formula & symmetry & system & method & remark & result \\
\hline
α-cristobalite SiO2(101) with 4.9 single silanols per nm² & - & band of the scissor of NH2 bonded to Mo (one mode per cell) at the reacting site after the step O-MoOCl3* + NH3 → O-MoOCl2(NH2)* + HCl (earlier: MoOCl4 binds at O-H and loses Cl as HCl), 1.6 nm² cell & rev-vdW-DF2 & not checked against measurements; the product may have lower forms & I$_{IR}$ per cell (E ⊥ surface) 0.0 km/mol \\
corundum (aluminium oxide) & - & Hf–Hf complex (Hf$_{\mathrm{Al}}$–Hf$_{\mathrm{Al}}$), charge 0, spin 1, about Ci symmetry, nucleus: Hf with 6 O at 2.05 to 2.17 Å, part of the defect and with the most spin, mean of 2 alike & DD-PBE0 on HSE06 geometries & the ground state is unsure & spin density integrated over the atom's Voronoi cell 0.692 electrons \\
reaction Ni(Me-amd)2* → Ni(CH3NC(CH3)NCH2)(Me-amd)* + H* on Ni/Si-terminated NiSi(111) precovered with 3.9 CH3 per nm² & - & 1.54 nm² cell, Me-amd: N,N'-dimethylacetamidinate & harmonic transition-state theory on rev-vdW-DF2 & this method missed its lab check on clean surfaces' barriers; the layer rearranges into a higher form than its reference, and a lower one may exist; may be too fast, as any rise to the separated fragments isn't counted & log10 k$_{fwd}$ (s⁻¹) at 200 °C 3.7; log10 k$_{fwd}$ (s⁻¹) at 300 °C 5.2; log10 k$_{fwd}$ (s⁻¹) at 400 °C 6.3; log₁₀ of the reaction probability per gas-surface collision at 300 °C, without blocking by the layer 0.0 \\
the gas-phase protolysis W(CH3)6 + N2H4 → W(NH2NH)(CH3)5 + CH4 & - & - & ωB97M-V//ωB97X-D3(BJ) & - & Eckart transmission coefficient for the highest-energy transition state at 100 °C 2.9; Eckart transmission coefficient for the highest-energy transition state at 200 °C 1.9; Eckart transmission coefficient for the highest-energy transition state at 300 °C 1.5; Eckart transmission coefficient for the highest-energy transition state at 400 °C 1.3 \\
hydroxylated wurtzite ZnO(0001), with 5.6 bridging OH per nm² & - & ordered monolayer of the aminosilane C8H21NSi (O-H* + R-SiMe2(NMe2) → O-SiMe2R* + HNMe2, R = butyl), 2.22 molecules per nm², 2 per cell & BEEF-vdW on rev-vdW-DF2 geometries & not checked against measurements; the polar slab has an unscreened field & SAM formation energy per molecule vs the unfunctionalized surface and gas-phase precursor (negative if exothermic) -0.98 eV \\
wurtzite gallium(III) nitride & No. 186 & Zn–Mn complex (Zn$_{\mathrm{Ga}}$–Mn$_{\mathrm{Ga}}$), charge +1, spin 1, about Cs symmetry, nucleus: Ga with 4 N at 1.92 to 2.03 Å, 3.2 Å from the atom with the most spin, mean of 2 alike & HSE06 & the isotropic part lacks core polarization & gallium-69 contact hyperfine constant 25.4 MHz; ⁶⁹Ga anisotropic hyperfine parameter b (A∥ = a + 2b) 1.86 MHz \\
chlorinated rutile TiO2(110), with 2.6 terminal Cl and 2.6 bridging Cl per nm² & - & C atom (bonded to 2 H, O and C) of intact adsorbed EtOH, coverage 0.87 per nm² & PBEsol ΔSCF on r2SCAN+rVV10 geometries & its lab check passed, but had no case like this & C 1s binding energy (referenced to the vacuum level of the adsorbate-free surface, calibrated to one measured line) 292.41 eV \\
Mo(110)/bcc-Ta(110) (coincidence interface, interfacial solute: Au) & - & one solute atom per 0.63 nm², matched at 9:8 surface cells, rotated by 19.5°, Ta strained by 1.1% and 1.1% & PBEsol & the same calculation in r2SCAN missed its lab check; an idealized interface, with no sites tried inside the Ta; an atom of the conductor has entered the other material & solute-induced change in the work of separation per solute atom in the Rice-Wang model, solute on the Ta side after fracture (negative = embrittling) -2.34 eV \\
elementary step HCOOH* → COOH* + H* on O-covered Ru(0001) with 5.9 preadsorbed O atoms per nm² & - & 1.02 nm² cell & RPBE//rev-vdW-DF2 & the barrier may be too high, as the path starts above the reactants' lowest state; any barrier to entering the layer is left out & E$_{TS}$ relative to the gas-phase reactant 0.89 eV \\
fluorinated m-HfO$_{2}$(-111) at a coverage of 18.3 F atoms nm⁻² & - & N atom (bonded to 2 C and Ta, and to Hf of the surface; N-C 1.49 Å, N-Ta 2.08 Å, N-surface Hf 2.36 Å) of intact adsorbed Ta(NMe2)5, coverage 0.76 per nm² & PBEsol ΔSCF on r2SCAN+rVV10 geometries & not checked against measurements; the surface is metastable, as it has a lower form; a bond of the surface opens & N 1s core-level shift referenced to N with 2 C neighbours and one Ta neighbour in Ta(NMe2)5 vapour, averaged over 5 such atoms 3.35 eV \\
gallium zinc oxide (amorphous, 5 Ga per 1 Zn) & - & O atom (neighbours Ga at 1.81 Å (which has 4 O), Ga at 1.90 Å (4 O), Zn at 1.93 Å (3 O); 2.77 Å from the defect) at an O vacancy holding one H (charge +1; as H on metal; the missing O was bonded to 2 Ga and 1 Zn; nearest metals Ga at 1.6 Å, Zn at 2.3 Å, Ga at 2.8 Å, Ga at 2.8 Å and Ga at 3.2 Å) & r2SCAN ΔSCF & not checked against measurements; a learned potential made the glass; without the cell's charged background, about 0.2 eV higher per unit of positive charge & oxygen 1s core-level binding energy minus its mean value in the film without defects 0.64 eV \\
a-In–Ga–Zn–O with cation ratio In:Ga:Zn = 2:3:1 & - & In atom (bonded to 5 O; to 4 O without the defect; 1.99 Å from the defect) at an O vacancy (charge +2; the missing O was bonded to 1 In and 2 Ga; nearest metals Ga at 1.9 Å, In at 2.0 Å, Ga at 2.2 Å, In at 2.9 Å and Ga at 3.6 Å) & r2SCAN & not checked against measurements; a learned potential made the glass; includes a lasting rearrangement of the glass; without the cell's charged background, about 0.2 eV higher per unit of positive charge; with the core hole its sign may differ & ΔE$_{B}$(In 1s, initial state) with respect to the pristine-film In average 0.39 eV; initial-state chemical shift of the In 1s XPS binding energy from the same atom's defect-free value 0.29 eV \\
interstitial H in amorphous In-Al oxide (In:Al = 2:1) & - & mean over sites & HSE06 & a learned potential made the glass; not checked against measurements; the RPA puts such levels lower in energy & E$_{c}$ − E(+1/-1) (q = -1: hydride only) -0.79 eV \\
reaction Pt(CH3)3(Cp)* → Pt(CH2)(CH3)2(Cp)* + H* on Si-terminated PtSi(011) (axes b < a < c) precovered with 17.7 Pt per nm² & - & 1.58 nm² cell & RPBE//rev-vdW-DF2 & an adsorbed state may be short-lived; the barrier may be far too high, as the path may not begin at the reactant's lowest pose & intrinsic activation energy of the surface step, from the adsorbed reactant 0.66 eV \\
Si(100)-(2×1), with one H on each dimer atom & - & reaction Si-H* + GeBr4 → Si-GeBr3* + HBr (ligand exchange on a hydrogen-ended surface), 1.18 nm² cell & r2SCAN+rVV10 & - & TS bond length of the new H-Br bond 2.20 Å; TS bond length of the new Ge-Si bond 2.97 Å; saddle-point distance R(Si···H) of the bond broken in the reaction 1.79 Å; saddle-point distance R(Ge···Br) of the bond broken in the reaction 3.27 Å; lower limit of the transition-state imaginary vibrational frequency 435 cm⁻¹ \\
ScAl7N8 & Cm & Ba on Al's site, an ordered alloy, on the 2a site with 4 N neighbours at a mean 1.91 Å & DD-RSH-CAM & a lower state may be missing; this method missed its lab check on levels & zero-phonon line for electron capture in charge state 0 3.95 eV; Franck-Condon shift d$_{FC}$ for capture of an electron by a center of charge 0 0.84 eV; average phonon energy for electron capture in charge state 0 66 meV; lower limit of the Huang-Rhys parameter for electron capture at q = 0 12.7; classical ΔE$_{b}$ for nonradiative electron capture at charge 0 2.89 eV; emission maximum assuming radiative electron capture by a center of charge 0 3.11 eV \\
Pt & Fm-3m & Si on Pt's site at the 1/2⟨110⟩ 60° dislocation, Burgers vector 1/2⟨110⟩, line along ⟨110⟩, glide plane (111), one defect per 8.3 Å of line & PBEsol & - & nearest-neighbor distance of Si at the dislocation core 2.31 Å; q_Löwdin(Si) at the dislocation core -0.11 e; distance of the lowest-energy site from the dislocation core centre 2.6 Å; excess Voronoi volume of its most stable site in the clean dislocation core 7.7 % \\
HZO & No. 7 & Al–Al complex (Al$_{\mathrm{Hf}}$–Al$_{\mathrm{Hf}}$), polar orthorhombic phase, Hf and Zr in alternate (001) planes, charge -1, spin 1/2, about C1 symmetry, nucleus: Hf with 7 O at 2.05 to 2.31 Å, 3.61 Å from the atom with the most spin & HSE06 & this charge is never the stable one & spin density integrated over the atom's Voronoi cell 0.001 electrons; N$_{d}$↑ − N$_{d}$↓ in the atom's PAW sphere 0.001 electrons \\
clean p(2×2)-reconstructed Si$_{0.5}$Ge$_{0.5}$(100) surface with asymmetric dimers & - & Si atom (bonded to H and 3 C) of intact adsorbed SiHMe3, coverage 0.82 per nm² & HSE06 ΔSCF on r2SCAN+rVV10 geometries & not checked against measurements; one random arrangement of the alloy; less sure, as electrons probably drifted into a level that the hole pulls down & core-level Si 2p3/2 binding-energy shift (relative to Si bonded to H and 3 C in gaseous SiHMe3) -0.08 eV \\
tetragonal PbZr$_{0.5}$Ti$_{0.5}$O$_{3}$(001) thin film (space group P4mm) with iridium (001) top and bottom electrodes shorted together & - & 16 cation planes thick, ending in (Zr,Ti)O2 below and PbO above, ordered alloy, fcc Ir strained to fit the film, abrupt single-domain model, at the top electrode & LDA on r2SCAN+rVV10 geometries & the same calculation in r2SCAN+rVV10 missed its lab check; a band edge is near the Fermi level in r2SCAN+rVV10, so carriers may spill into the film; includes any change in the interface's bonding & Φ$_{n}$(P away from electrode) − Φ$_{n}$(P toward electrode) 0.10 eV \\
clean (001)-oriented C54 TiSi$_{2}$ surface & - & surface Ti atom (bonded to 8 Si, and to Cl of the adsorbate; 0.1 Å above the adsorbate-free surface's top heavy atom; one of 2 alike) beside reacted MoCl5 (split into Cl3Mo (on Si and Ti) and 2 × Cl (on Ti)), coverage 0.64 per nm² & RPBE ΔSCF on r2SCAN+rVV10 geometries & its lab check passed, but had no case like this; the thin slab distorts; the surface is metastable, as it has a lower form; may be in another magnetic state; its calibration, in a metal, may not carry over; other products may be lower & E$_{B}$(Ti 2p3/2) (E$_{F}$ = 0, calibrated to one experimental line) 454.13 eV \\
GaN in the flat-layer P6_3/mmc-type hexagonal structure (planarity imposed), with Li on 12.5% and Hf on 25% of cation sites & - & stress-free, one quasi-random Ga30Hf12Li6N48 cell & PBEsol & not checked against measurements & lattice constant a 3.451 Å; lattice constant c 4.573 Å \\
added Au atom in a-HfO$_{2}$ & - & Fermi level at mid-gap & r2SCAN+rVV10 on r2SCAN geometries & not checked against measurements; a learned potential made the glass & most stable charge state 1 e \\
Zn-site-doped ZnO (P63mc, [V]/([V]+[Zn]) = 6.25%, N_V = 2.6×10²¹ cm⁻³) & - & periodic array of neutral dopants, at the undoped r2SCAN lattice, no spin-orbit coupling & LAK on r2SCAN geometries & not checked against measurements & unfolded-band spectral weight at k$_{F}$ 81 %; vanadium admixture in the band at the Fermi energy 15 %; contribution of the replaced host atom to the band at the Fermi surface before doping 2.7 % \\
AlN(10-10), with one F on each top Al and one H on each top N & - & Si atom (in ClH2Si; bonded to 2 H and Cl, and to F of the surface) of reacted SiH2Cl2 (split into ClFH2Si (with F from the slab, with no bond to the surface) and Cl (on Al)), coverage 1.08 per nm² & r2SCAN+rVV10 & other products may be lower & internuclear distance of the silicon-hydrogen bond 1.47 Å; internuclear distance of the silicon-chlorine bond 2.04 Å; Si–F bond length to the surface 1.60 Å; height relative to the topmost heavy atom of the surface before adsorption 2.3 Å \\
luzonite Ga$_{3}$AlAs$_{4}$ & No. 215 & substitutional I impurity at the As site, an ordered alloy & r2SCAN & - & distance between I and its nearest neighbor Al in the 0 charge state 2.70 Å; off-center distance of the I dopant, charge state 0 0.09 Å \\
cleavage of CO$_{2}$* into CO* and O* on Ir(111) with 7.8 CO per nm² preadsorbed & - & 1.03 nm² cell & r2SCAN+rVV10//rev-vdW-DF2 & the same calculation in rev-vdW-DF2 missed its lab check on clean surfaces' barriers; the layer rearranges into a higher form than its reference, and a lower one may exist & intrinsic activation energy of the surface step, from the adsorbed reactant 0.86 eV; reverse E$_{a}$ relative to isolated adsorbed products 1.09 eV; E$_{TS}$ relative to the gas-phase reactant 0.61 eV; transition-state energy relative to that on the clean surface, both referenced to the gas phase 0.45 eV \\
isolated Co adatom on Cu(111) with 25% Ge in the top layer & - & - & r2SCAN+rVV10 & not checked against measurements; the added element's arrangement is assumed & E$_{a}$ for hopping along the fast-diffusion direction 0.063 eV \\
bare TiN(100) & - & one impact of a neutral 25 eV F atom, incident along the normal, aimed at a point 0.1 Å from the highest Ti atom, on a line that passes 0.10 Å from Ti 0.2 Å below the top and 0.10 Å from N 2.2 Å below the top, slab at 0 K, at the moment of the greatest force on the projectile & PBEsol on r2SCAN geometries & not checked against measurements; one trajectory, not a mean & potential energy relative to the slab at rest and the projectile at infinity 18.63 eV \\
reaction CHC* → CH* + C* on Sc/Si-terminated ScSi(010) (axes c < a < b) & - & - & RPBE//rev-vdW-DF2 & - & intrinsic activation energy of the surface step, from the adsorbed reactant 1.77 eV \\